Computed values

crystal; space group; case; method; remark; result
GaCu2Sr; C2/m; -; DFT-HSE06; -; formation enthalpy -0.27 eV atom⁻¹
MnCd2S3; P6_3mc; +3% biaxial strain in the (11-20) plane; DFT-PBEsol; not the ground state; net spin moment 0.83 μ_B/atom
delafossite AlAgO2; R-3m; -0.5% biaxial strain in the (0001) plane; MVS; -; calculated smallest direct gap 3.533 eV
PtNiMnSc; F-43m; on the lattice of ScMnRhPt; PBEsol+DMFT; -; "largest persistent d-electron local moment in the paramagnet 3.861 μ_B; largest unscreened (instantaneous) d-shell local moment 3.958 μ_B"
Al4P2AsSb; R3m; -1.5% biaxial strain in the (0001) plane; DFT-r2SCAN; -; "lattice parameter along the a axis 3.965 Å; c-axis lattice parameter 39.90 Å; D_calc 3.361 g/cm^3; mean nearest-neighbor separation 2.417 Å; minimum first-shell distance around Sb 2.551 Å; longest Sb–neighbour distance in the first coordination sphere 2.651 Å"
Y2Sb; P4/nmm; -; vdW-DF-cx; doubtful: it includes the strain energy of another functional's geometry; formation enthalpy -0.90 eV atom⁻¹
Zn2CdMgS4; P-42m; +2% biaxial strain in the (001) plane; DFT-HSE06; -; lowest zone-center optical phonon frequency (negative if imaginary) 74.36 1/cm
Sr4Te3; R-3m; at 2 GPa; DFT-PBEsol; -; lowest zone-center optical phonon frequency (negative if imaginary) 42.65 1/cm